- SrHf(BO3)2 (R-3): r²SCAN+rVV10 net magnetic moment 0.00 μB/atom
- monoclinic Pb3(PO4)2: DFT-r2SCAN density 7.26 g/cm³, energy above competing phases -13 meV/atom, cohesive energy 4.98 eV/atom; vs experiment: density 7.43 g/cm³ (low-temperature monoclinic, single crystal, X-ray density)